1. Y4ZnSe3 in I4/mmm, neutral Se vacancy (site 1 of 2), 32-atom cell, from the pure elements: MACE-MPA-0 (machine-learned potential) E_f 4.1 eV
2. dimagnesium silicate (Mg2SiO4) in I-42d, substitutional nitrogen impurity at the oxygen site, 1 in every 24 substituted: DFT (PBEsol) net magnetic moment of the simulation cell (spin only) 1 μ_B, largest local magnetic moment (spin contribution) 0.558 μ_B
3. Na4NiTeO6 in P-1: HSE06 hybrid DFT calculated maximum gap around the Fermi energy 3.920 eV, calculated energy gap between occupied and unoccupied states 3.920 eV, largest local magnetic moment (spin contribution) 1.736 μ_B
4. Pt6AuIn in P4/mmm, neutral C interstitial, 32-atom cell: DFT (PBEsol) DOS within ~0.4 eV of EF 0.795 states/eV per atom
5. Ag3Br2Cl2 in P-1: WC DOS within ~0.4 eV of EF 0.452 states/eV per atom
6. GaAl3B2As6 in P3m1, Te substituting for As (site 6 of 6), 1 in 18: r²SCAN+D3(BJ) (remark: doubtful) energy of substitution 1.8 eV
7. VSnO4 in I4_1md, (100) surface plane, film 9.8 angstroms in thickness: DFT (PBEsol) net magnetization 0.1 μB/atom
8. CrTa2NbC4 in R3m, substitutional tin impurity at the niobium site, 1 in every 4 substituted: HSE06 hybrid DFT DOS within ~0.4 eV of EF 0.219 states/eV per atom, spin polarisation of the electronic states near the Fermi level -1.82 %, net magnetic moment of the simulation cell (spin only) 10.27 μ_B, largest local magnetic moment (spin contribution) 2.549 μ_B
9. ordered NbW0.5Mo1.5 in Cmmm: DFT (PBEsol) bulk modulus K 254 GPa
10. Ga3PSb2 in R3, substitutional germanium impurity at the gallium site (site 3 of 4), 1 in every 24 substituted: HSE06 hybrid DFT calculated maximum gap around the Fermi energy 0.254 eV, calculated energy gap between occupied and unoccupied states 0.000 eV
11. NaZr2AsTe2 in R-3m, (11-20) surface plane, film 4.0 angstroms in thickness: HISS+SOC calculated Eg 0.3 eV
12. ScSb3Se4Te2, Cd substituting for Sb (site 3 of 3) in a sheet, 1 in 6: DFT-LDA (remark: doubtful) WF 6.1 eV
13. HgZnS2 in R3m, (11-20) surface, 4.0 Å film: r2SCAN meta-GGA IP 6.1 eV
14. CdSb2 in P-3m1: OFR2 volume per atom 27 A^3/atom
15. MgGaAlSe3Te in P1, neutral gallium-on-aluminum antisite, supercell size: 35 atoms, reference: pure elements: r2SCAN meta-GGA E_f 0.7 eV
16. Sc2Hf3N4 in P-3m1, (10-11) surface plane, film 10.8 angstroms in thickness: DFT (PBEsol) WF 3.5 eV
17. scandium polonide (ScPo) in P6_3/mmc, (11-20) surface plane, film 6.0 angstroms in thickness: r²SCAN+D3(BJ) surface energy 0.6 J/m2
18. Sc2RuZn2 in I4/mmm, (110) surface plane, film 9.1 angstroms in thickness: HSE06 hybrid DFT DOS within ~0.2 eV of EF 0.384 states/eV per atom
19. BaRhCu2 in R3m, neutral rhodium vacancy, supercell size: 32 atoms, reference: pure elements: DFT (PBEsol) E_f 0.7 eV
20. Cs3MoO3F3 in R3, substitutional niobium impurity at the molybdenum site, 1 in every 4 substituted: DFT (PBEsol) net magnetic moment of the simulation cell (spin only) 1 μ_B, largest local magnetic moment (spin contribution) 0.307 μ_B
21. TaMo3S7Te in P3m1, neutral molybdenum vacancy (site 1 of 3), supercell of 36 atoms: r²SCAN+SOC DOS within ~0.4 eV of EF 0.322 states/eV per atom
22. MnAu2Zn in Fm-3m, (110) surface plane, film 8.9 angstroms in thickness: HSE06 hybrid DFT calculated Eg 0.0 eV
23. InAl5 in P4/mmm, substitutional germanium impurity at the aluminum site (site 1 of 3), 1 in every 20 substituted: DFT (PBEsol) DOS within ~0.4 eV of EF 0.425 states/eV per atom
24. Ta2NbSi2 in P4/mbm: MS-B86bl DOS within ~0.2 eV of EF 0.595 states/eV per atom
25. YRhNiB2C in I-4m2: r2SCAN meta-GGA lattice parameter a 3.609 Å, cell parameter along the c axis 10.55 Å, ρ 6.866 g/cm3, ⟨dNN⟩ 1.887 Å, smallest interatomic separation 1.502 Å
26. ordered Cs0.5K0.5CdSb in P-3m1: HSE06 hybrid DFT calculated maximum gap around the Fermi energy 0.718 eV, calculated energy gap between occupied and unoccupied states 0.718 eV
27. α-vanadia, substitutional bismuth impurity at the vanadium site, 1 in every 8 substituted: r²SCAN+rVV10 (remark: doubtful: the cell isn't fully relaxed) energy of substitution 7.2 eV
28. TiMo6Co in C2/m, neutral molybdenum vacancy (next to 2 Co, 10 Mo and 2 Ti), supercell of 24 atoms: r2SCAN meta-GGA mean outward relaxation of the nearest neighbours around the defect -0.020 Å, maximum change in position of a host atom 0.089 Å
29. Ti3Zn2Ga in C2/m, substitutional silicon impurity at the gallium site, 1 in every 6 substituted: BEEF-vdW (remark: doubtful: it includes the strain energy of another functional's geometry) energy of substitution -0.3 eV
30. strontium molybdate(VI) (SrMoO4) in Cmcm, (100) surface plane, film 7.6 angstroms in thickness: r2SCAN meta-GGA surface energy 0.3 J/m2
31. LaIrGe2, (001)-cut slab, with a thickness of about 9 Å: BLYP DOS within ~0.2 eV of EF 0.628 states/eV per atom
32. TaRhCoZn in I-4m2, (100) surface plane, film 4.0 angstroms in thickness: HSE12+SOC calculated Eg 0.0 eV